Simulation summary

Compound & Symmetry & lab value & Method & Theoretical energy band gap [eV] \\
\hline
LaCuOSe & P4/nmm & band gap = 2.8 eV (ZrCuSiAs type) & mBJ & 1.82 \\